LDA gives Cd5ZnTeS3Se2 (Cm) (remark: doubtful: it includes the strain energy of another functional's geometry) an energy of mixing from Cd5ZnS4Se2 and Cd5ZnTe4Se2 in the Cm structure of 22.15 meV/atom.